{"formula": "In-Zn-O in the amorphous phase (In:Zn at. ratio 1:1)", "case": "Zn atom (neighbours O at 1.92, 1.95 and 1.99 Å; H at 1.62 Å; nearest metal Zn at 2.92 Å; 1.62 Å from the defect) at an O vacancy holding two H (charge 0; as two H on metals; the missing O was bonded to 3 In and 1 Zn; nearest metals Zn at 1.9 Å, In at 2.1 Å, In at 2.2 Å, In at 2.8 Å and In at 3.0 Å)", "xc": "r2SCAN ΔSCF", "remark": "not checked against measurements; a learned potential made the glass", "Zn 2p core-level binding energy shift relative to the Zn average in the defect-free film [eV]": 0.32}
{"formula": "zinc-blende GaAs", "sg": "F-43m", "case": "As on Ga's site next to Zn on Ga's site, charge -1, atom: Zn with 4 As at 2.43 to 2.46 Å, part of the defect", "xc": "r2SCAN ΔSCF", "remark": "such values missed their lab check, which had only other elements; one k-point can split like atoms by about 0.3 eV", "Zn 2p BE shift referenced to the zinc-on-gallium defect with charge -1 [eV]": 0.08, "Zn 2p BE shift due to initial-state effects, relative to the Zn-on-Ga defect at q = -1 [eV]": 0.10, "core-hole screening contribution to the Zn 2p binding-energy shift with respect to substitutional Zn_Ga with charge -1 [eV]": -0.02}
{"formula": "amorphous In-Zn oxide (In:Zn = 1:2)", "case": "metal with a share of the trapped electrons at an O vacancy holding one H (charge -1; with two electrons trapped on metals)", "xc": "r2SCAN ΔSCF", "remark": "not checked against measurements; a learned potential made the glass; without the cell's charged background, about 0.2 eV higher per unit of positive charge; most sites may ionize in a larger cell; some sites include a lasting rearrangement of the glass; most sites are probably less stable than at charge +1", "lowest shift in Zn 2p core-electron binding energy (ΔCEBE) among 19 zinc sites, measured from the zinc mean in the defect-free film [eV]": -0.45, "XPS binding-energy shift of Zn 2p from the zinc average in the defect-free film (highest value among 19 sites where the probed atom is Zn) [eV]": 0.78, "mean Zn 2p core-level binding-energy shift over the 4 sites bonded to 2 O (relative to the Zn mean in the defect-free film) [eV]": 0.07, "mean Zn 2p core-level binding-energy shift over the 15 sites bonded to 3 O (relative to the Zn mean in the defect-free film) [eV]": -0.01}
{"formula": "amorphous phase of In-Ga-Zn-O with 1:1:4 cation stoichiometry", "case": "Zn atom (with a share of the trapped electrons; neighbours O at 2.01, 2.02 and 2.03 Å; nearest metal Zn at 2.59 Å; 4.01 Å from the defect) at interstitial H (charge -1; as a hydroxyl; nearest metals Zn at 2.3 Å, Zn at 2.5 Å, Zn at 2.5 Å, Zn at 2.6 Å and Ga at 2.9 Å)", "xc": "HSE06 ΔSCF on r2SCAN geometries", "remark": "not checked against measurements; a learned potential made the glass; it may ionize in a larger cell; metals trap two of the electrons, and in HSE06 such forms are almost never as stable as charge +1; includes a lasting rearrangement of the glass; without the cell's charged background, about 0.2 eV higher per unit of positive charge", "Zn 2p core-level binding energy shift relative to the Zn average in the defect-free film [eV]": -0.21}
{"formula": "Ga-Zn-O in the amorphous phase (Ga:Zn at. ratio 1:1)", "case": "Zn atom (neighbours O at 1.91, 1.95 and 2.04 Å; H at 1.60 Å; nearest metal Zn at 2.69 Å; 1.6 Å from the defect) at interstitial H (charge -1; as H on metal; nearest metals Zn at 1.6 Å, Zn at 1.7 Å, Ga at 2.8 Å, Ga at 3.3 Å and Zn at 3.4 Å)", "xc": "r2SCAN ΔSCF", "remark": "not checked against measurements; a learned potential made the glass; usually not the lowest form at this charge; includes a lasting rearrangement of the glass; without the cell's charged background, about 0.2 eV higher per unit of positive charge", "Zn 2p core-level binding energy shift relative to the Zn average in the defect-free film [eV]": 0.09}
{"formula": "amorphous Ga-Zn oxide (Ga:Zn = 1:2)", "case": "Zn atom (with a share of the trapped electrons; neighbours O at 1.95, 1.95 and 2.02 Å; nearest metal Ga at 2.51 Å; 1.42 Å from the defect) at an O vacancy (charge 0; the missing O was bonded to 1 Ga and 3 Zn; nearest metals Zn at 1.4 Å, Ga at 1.7 Å, Zn at 1.9 Å, Zn at 2.4 Å and Zn at 3.4 Å)", "xc": "r2SCAN ΔSCF", "remark": "not checked against measurements; a learned potential made the glass", "Zn 2p core-level binding energy shift relative to the Zn average in the defect-free film [eV]": -0.32}
{"formula": "amorphous Ga-Zn oxide (Ga:Zn = 5:1)", "case": "Zn atom (with a share of the trapped electrons; neighbours O at 1.96, 2.00 and 2.09 Å; nearest metal Ga at 2.45 Å; 3.05 Å from the defect) at interstitial H (charge -1; as a hydroxyl; nearest metals Ga at 2.3 Å, Ga at 2.6 Å, Ga at 2.7 Å, Zn at 3.0 Å and Ga at 3.2 Å)", "xc": "r2SCAN ΔSCF", "remark": "not checked against measurements; a learned potential made the glass; metals trap two of the electrons; includes a lasting rearrangement of the glass; without the cell's charged background, about 0.2 eV higher per unit of positive charge", "Zn 2p core-level binding energy shift relative to the Zn average in the defect-free film [eV]": 0.05}
{"formula": "ZnSe", "case": "missing Se atom, charge 0, atom: Zn with 3 Se at 2.38 Å, 3.0 Å from the defect", "xc": "PBEsol ΔSCF on r2SCAN geometries", "remark": "such values missed their lab check, which had only other elements", "Zn 2p core-electron binding energy shift (ΔCEBE) relative to the pristine lattice [eV]": 0.50}
{"formula": "amorphous In-Ga-Zn oxide (In:Ga:Zn = 2:3:1)", "case": "Zn atom (with a share of the trapped electrons; neighbours O at 1.90, 1.96 and 2.08 Å; nearest metal Zn at 2.62 Å; 3.04 Å from the defect) at interstitial H (charge -1; as a hydroxyl; nearest metals Ga at 2.3 Å, In at 2.8 Å, In at 2.8 Å, In at 2.9 Å and Ga at 2.9 Å)", "xc": "HSE06 ΔSCF on r2SCAN geometries", "remark": "not checked against measurements; a learned potential made the glass; metals trap two of the electrons, and in HSE06 such forms are almost never as stable as charge +1; includes a lasting rearrangement of the glass; without the cell's charged background, about 0.2 eV higher per unit of positive charge", "Zn 2p core-level binding energy shift relative to the Zn average in the defect-free film [eV]": 0.18}
{"formula": "amorphous phase of In-Ga-Zn-O with 4:1:1 cation stoichiometry", "case": "Zn atom (neighbours O at 1.82, 1.90 and 1.92 Å; nearest metal In at 3.01 Å; 2.4 Å from the defect) at an O vacancy (charge +2; the missing O was bonded to 2 In and 1 Zn; nearest metals In at 2.3 Å, Zn at 2.4 Å, In at 2.6 Å, Zn at 2.9 Å and In at 3.1 Å)", "xc": "HSE06 ΔSCF on r2SCAN geometries", "remark": "not checked against measurements; a learned potential made the glass; without the cell's charged background, about 0.2 eV higher per unit of positive charge", "Zn 2p core-level binding energy shift relative to the Zn average in the defect-free film [eV]": 0.64}
{"formula": "In-Zn-O in the amorphous phase (In:Zn at. ratio 1:5)", "case": "Zn atom (neighbours O at 1.93, 1.96 and 2.01 Å; H at 1.75 Å; nearest metal Zn at 2.85 Å; 1.75 Å from the defect) at an O vacancy holding one H (charge +1; as H on metal; the missing O was bonded to 2 In and 2 Zn; nearest metals Zn at 2.0 Å, Zn at 2.0 Å, In at 2.2 Å, In at 2.9 Å and Zn at 3.2 Å)", "xc": "r2SCAN ΔSCF", "remark": "not checked against measurements; a learned potential made the glass; without the cell's charged background, about 0.2 eV higher per unit of positive charge", "Zn 2p core-level binding energy shift relative to the Zn average in the defect-free film [eV]": 0.25}
{"formula": "amorphous Ga-Zn oxide (Ga:Zn = 1:5)", "case": "metal atom (of those within 4 Å) whose 1s level changes most at an O vacancy (charge +2)", "xc": "HSE06 ΔSCF on r2SCAN geometries", "remark": "not checked against measurements; a learned potential made the glass; without the cell's charged background, about 0.2 eV higher per unit of positive charge; some sites include a lasting rearrangement of the glass", "mean Zn 2p core-level binding-energy shift over the 18 sites bonded to 3 O (relative to the Zn mean in the defect-free film) [eV]": 1.05, "mean Zn 2p core-level binding-energy shift over the 5 sites bonded to 4 O (relative to the Zn mean in the defect-free film) [eV]": 0.39}
{"formula": "amorphous In-Ga-Zn oxide (In:Ga:Zn = 2:1:3)", "case": "Zn atom (with a share of the trapped electrons; neighbours O at 2.01, 2.05 and 2.17 Å; nearest metal In at 2.77 Å; 4.71 Å from the defect) at interstitial H (charge -1; as a hydroxyl; nearest metals Zn at 2.2 Å, In at 2.4 Å, In at 2.6 Å, Zn at 2.7 Å and Zn at 2.8 Å)", "xc": "LAK ΔSCF on r2SCAN geometries", "remark": "not checked against measurements; a learned potential made the glass; it may ionize in a larger cell; metals trap two of the electrons, and in HSE06 such forms are almost never as stable as charge +1; without the cell's charged background, about 0.2 eV higher per unit of positive charge", "Zn 2p core-level binding energy shift relative to the Zn average in the defect-free film [eV]": -0.43}
{"formula": "amorphous Al2O3 on amorphous InGa3Zn2O8", "case": "Zn atom (bonded to 4 O at 2.00 to 2.05 Å; bonded to the added O; 5.9 Å into the amorphous InGa3Zn2O8 from the interface) at interstitial O (charge -2; 6.5 Å into the amorphous InGa3Zn2O8 from the interface) in a stack", "xc": "r2SCAN ΔSCF on HSE06 geometries", "remark": "atoms' shifts narrowly missed their lab check; one small model of the interface; includes a wider rearrangement of the stack; atoms move off their sites", "Zn 2p XPS peak shift toward higher binding energy from the average position inside the amorphous InGa3Zn2O8 before the defect is introduced [eV]": -0.04}
{"formula": "amorphous phase of In-Ga-Zn-O with 1:4:1 cation stoichiometry", "case": "Zn atom (neighbours O at 1.91, 1.97 and 2.01 Å; H at 1.71 Å; nearest metal Zn at 2.71 Å; 1.71 Å from the defect) at an O vacancy holding one H (charge +1; as H on metal; the missing O was bonded to 1 In, 1 Ga and 2 Zn; nearest metals Zn at 1.9 Å, Zn at 1.9 Å, In at 2.2 Å, Ga at 2.5 Å and Ga at 3.6 Å)", "xc": "HSE06 ΔSCF on r2SCAN geometries", "remark": "not checked against measurements; a learned potential made the glass; without the cell's charged background, about 0.2 eV higher per unit of positive charge", "Zn 2p core-level binding energy shift relative to the Zn average in the defect-free film [eV]": 0.56}
{"formula": "amorphous phase of In-Ga-Zn-O with 2:1:1 cation stoichiometry", "case": "Zn atom (neighbours O at 1.98, 2.02, 2.06 and 2.19 Å; H at 1.85 Å; nearest metal Ga at 2.87 Å; 1.75 Å from the defect) at an O vacancy holding two H (charge 0; as two H on metals; the missing O was bonded to 1 In, 2 Ga and 1 Zn; nearest metals Ga at 1.7 Å, Zn at 1.8 Å, In at 2.2 Å, Ga at 3.1 Å and In at 3.7 Å)", "xc": "HSE06 ΔSCF on r2SCAN geometries", "remark": "not checked against measurements; a learned potential made the glass", "Zn 2p core-level binding energy shift relative to the Zn average in the defect-free film [eV]": 0.37}
{"formula": "amorphous phase of In-Ga-Zn-O with 5:1:3 cation stoichiometry", "case": "Zn atom (neighbours O at 1.93, 1.94 and 1.96 Å; H at 1.70 Å; nearest metal In at 2.96 Å; 1.7 Å from the defect) at interstitial H (charge -1; as H on metal; nearest metals Zn at 1.7 Å, In at 1.9 Å, Zn at 2.5 Å, Ga at 2.9 Å and In at 3.2 Å)", "xc": "LAK ΔSCF on r2SCAN geometries", "remark": "not checked against measurements; a learned potential made the glass; usually not the lowest form at this charge; without the cell's charged background, about 0.2 eV higher per unit of positive charge", "Zn 2p core-level binding energy shift relative to the Zn average in the defect-free film [eV]": 0.13}
{"formula": "amorphous phase of In-Ga-Zn-O with 1:2:1 cation stoichiometry", "case": "Zn atom (neighbours O at 1.94, 2.00 and 2.13 Å; H at 1.54 Å; nearest metal Zn at 2.83 Å; 1.54 Å from the defect) at an O vacancy with one H 3.9 Å away (charge -1; as H on metal; the missing O was bonded to 2 Ga and 1 Zn; the metals nearest to the vacant site are Ga at 1.3 Å, Ga at 2.1 Å, In at 2.1 Å, Ga at 3.3 Å and Ga at 3.4 Å)", "xc": "LAK ΔSCF on r2SCAN geometries", "remark": "not checked against measurements; a learned potential made the glass; metals trap two of the electrons, and in HSE06 such forms are almost never as stable as charge +1; without the cell's charged background, about 0.2 eV higher per unit of positive charge", "Zn 2p core-level binding energy shift relative to the Zn average in the defect-free film [eV]": 0.24}
{"formula": "amorphous phase of In-Ga-Zn-O with 5:1:6 cation stoichiometry", "case": "Zn atom (neighbours O at 1.90, 1.97, 1.99 and 2.09 Å; nearest metal Ga at 2.93 Å; 3.14 Å from the defect) at interstitial H (charge +1; as a hydroxyl; nearest metals Zn at 2.4 Å, Ga at 2.6 Å, Zn at 2.6 Å, Zn at 2.7 Å and In at 2.8 Å)", "xc": "HSE06 ΔSCF on r2SCAN geometries", "remark": "not checked against measurements; a learned potential made the glass; without the cell's charged background, about 0.2 eV higher per unit of positive charge", "Zn 2p core-level binding energy shift relative to the Zn average in the defect-free film [eV]": 0.46}
{"formula": "amorphous phase of In-Ga-Zn-O with 1:3:6 cation stoichiometry", "case": "Zn atom (neighbours O at 1.91, 1.98, 2.01 and 2.04 Å; nearest metal Ga at 2.87 Å; 2.41 Å from the defect) at interstitial H (charge +1; as a hydroxyl; nearest metals Zn at 2.4 Å, Zn at 2.4 Å, Zn at 2.5 Å, In at 2.8 Å and Ga at 2.8 Å)", "xc": "r2SCAN ΔSCF", "remark": "not checked against measurements; a learned potential made the glass; includes a lasting rearrangement of the glass; without the cell's charged background, about 0.2 eV higher per unit of positive charge", "Zn 2p core-level binding energy shift relative to the Zn average in the defect-free film [eV]": 0.10}
{"formula": "amorphous In-Ga-Zn oxide (In:Ga:Zn = 2:1:2)", "case": "Zn atom (neighbours O at 2.03, 2.04, 2.21 and 2.40 Å; H at 1.58 Å; nearest metal Zn at 2.68 Å; 1.58 Å from the defect) at two interstitial H from a split H2 (charge 0; as one H on metal and a hydroxyl; the metals nearest to either H are Zn at 1.6 Å, In at 2.7 Å, In at 2.8 Å, Zn at 2.8 Å and In at 3.1 Å)", "xc": "r2SCAN ΔSCF", "remark": "not checked against measurements; a learned potential made the glass", "Zn 2p core-level binding energy shift relative to the Zn average in the defect-free film [eV]": 0.19}
{"formula": "amorphous phase of In-Ga-Zn-O with 1:1:2 cation stoichiometry", "case": "Zn atom (with a share of the trapped electrons; neighbours O at 1.96, 2.03 and 2.06 Å; nearest metal Zn at 2.50 Å; 1.63 Å from the defect) at an O vacancy (charge 0; the missing O was bonded to 1 In and 2 Zn; nearest metals Zn at 1.6 Å, Zn at 1.6 Å, In at 2.1 Å, Zn at 2.8 Å and In at 3.0 Å)", "xc": "r2SCAN ΔSCF", "remark": "not checked against measurements; a learned potential made the glass", "Zn 2p core-level binding energy shift relative to the Zn average in the defect-free film [eV]": -0.18}
{"formula": "a-HfO2/a-In3GaZn2O8 stack", "case": "Zn atom (bonded to 5 O at 1.97 to 2.08 Å; bonded to the added O; 0.4 Å into the amorphous In3GaZn2O8 from the interface) at interstitial O (charge -2; 0.8 Å into the amorphous In3GaZn2O8 from the interface) in a stack", "xc": "r2SCAN ΔSCF on HSE06 geometries", "remark": "atoms' shifts narrowly missed their lab check; one small model of the interface; includes a wider rearrangement of the stack", "Zn 2p XPS peak shift toward higher binding energy from the average position inside the amorphous In3GaZn2O8 before the defect is introduced [eV]": -0.58}
{"formula": "Cu2O", "sg": "Pn-3m", "case": "N on O's site next to Zn on Cu's site, charge 0, atom: Zn with 1 N at 1.83 Å and 1 O at 1.86 Å, part of the defect", "xc": "HSE06 ΔSCF on r2SCAN geometries", "remark": "such values missed their lab check, which had only other elements", "Zn 2p BE shift referenced to the zinc-on-copper defect with charge +1 [eV]": -1.08}
{"formula": "alpha-Al2O3", "case": "Al-site Zn next to a Cu interstitial, charge 0, atom: Zn with 6 O at 1.89 to 2.33 Å, part of the defect", "xc": "HSE06 ΔSCF on r2SCAN geometries", "remark": "such values missed their lab check, which had only other elements", "Zn 2p BE shift referenced to the zinc-on-aluminum defect with charge -1 [eV]": 0.82}
{"formula": "amorphous phase of In-Ga-Zn-O with 1:3:2 cation stoichiometry", "case": "Zn atom (neighbours O at 2.02, 2.03, 2.03 and 2.17 Å; H at 1.83 Å; nearest metal Zn at 2.96 Å; 1.83 Å from the defect) at interstitial H (charge -1; as H on metal; nearest metals Zn at 1.8 Å, In at 2.0 Å, Zn at 2.6 Å, Ga at 2.8 Å and Ga at 2.9 Å)", "xc": "LAK ΔSCF on r2SCAN geometries", "remark": "not checked against measurements; a learned potential made the glass; usually not the lowest form at this charge; without the cell's charged background, about 0.2 eV higher per unit of positive charge", "Zn 2p core-level binding energy shift relative to the Zn average in the defect-free film [eV]": -0.04}
{"formula": "zinc-blende ZnS", "sg": "F-43m, cubic", "case": "S-site P, charge -1, atom: Zn with 1 P at 2.26 Å and 3 S at 2.37 to 2.38 Å, 2.3 Å from the defect", "xc": "PBEsol ΔSCF on r2SCAN geometries", "remark": "such values missed their lab check, which had only other elements", "Zn 2p core-electron binding energy shift (ΔCEBE) relative to the pristine lattice [eV]": -0.84}
{"formula": "amorphous phase of In-Ga-Zn-O with 10:1:1 cation stoichiometry", "case": "Zn atom (neighbours O at 2.09, 2.11, 2.13, 2.17 and 2.40 Å; H at 1.78 Å; nearest metal Zn at 2.78 Å; 1.78 Å from the defect) at interstitial H (charge -1; as H on metal; nearest metals Zn at 1.8 Å, In at 1.9 Å, In at 2.9 Å, In at 3.3 Å and In at 3.4 Å)", "xc": "r2SCAN ΔSCF", "remark": "not checked against measurements; a learned potential made the glass; the structure isn't a minimum in HSE06; usually not the lowest form at this charge; without the cell's charged background, about 0.2 eV higher per unit of positive charge", "Zn 2p core-level binding energy shift relative to the Zn average in the defect-free film [eV]": -0.25}
{"formula": "bixbyite In2O3", "sg": "Ia-3, cubic", "case": "In-site W next to In-site Zn, charge +2, on the In site with 6 O at 2.13 to 2.23 Å, atom: Zn with 4 O at 1.96 to 2.15 Å, part of the defect", "xc": "HSE06 ΔSCF on r2SCAN geometries", "remark": "such values missed their lab check, which had only other elements", "Zn 2p BE shift referenced to the zinc-on-indium defect with charge -1 [eV]": 1.38}
{"formula": "In-Zn-O in the amorphous phase (In:Zn at. ratio 2:1)", "case": "Zn atom (neighbours O at 1.92, 1.94 and 2.02 Å; H at 1.62 Å; nearest metal Zn at 2.61 Å; 1.62 Å from the defect) at interstitial H (charge -1; as H on metal; nearest metals Zn at 1.6 Å, Zn at 1.7 Å, In at 2.9 Å, In at 3.3 Å and Zn at 3.6 Å)", "xc": "HSE06 ΔSCF on r2SCAN geometries", "remark": "not checked against measurements; a learned potential made the glass; usually not the lowest form at this charge; includes a lasting rearrangement of the glass; without the cell's charged background, about 0.2 eV higher per unit of positive charge", "Zn 2p core-level binding energy shift relative to the Zn average in the defect-free film [eV]": 0.33}
{"formula": "a-Al2O3/a-InGaZn4O7 stack", "case": "Zn atom (bonded to 3 O at 1.92 to 2.04 Å and 1 S at 2.26 Å; bonded to the added S; 1.6 Å into the amorphous InGaZn4O7 from the interface) at an O vacancy with added S (charge 0; 0.1 Å into the amorphous Al2O3 from the interface) in a stack", "xc": "HSE06 ΔSCF", "remark": "atoms' shifts narrowly missed their lab check; one small model of the interface; includes a wider rearrangement of the stack", "Zn 2p XPS peak shift toward higher binding energy from the average position inside the amorphous InGaZn4O7 before the defect is introduced [eV]": 0.25}
{"formula": "a-Al2O3/a-In3GaZn2O8 stack", "case": "Zn atom (bonded to 4 O at 1.92 to 2.20 Å; 2.9 Å from the defect's centre; 1.8 Å into the amorphous In3GaZn2O8 from the interface) at an In vacancy with added H (charge 0; 1.7 Å into the amorphous In3GaZn2O8 from the interface) in a stack", "xc": "r2SCAN ΔSCF on HSE06 geometries", "remark": "atoms' shifts narrowly missed their lab check; one small model of the interface", "defect-induced shift in the Zn 2p binding energy of the same atom [eV]": 0.09}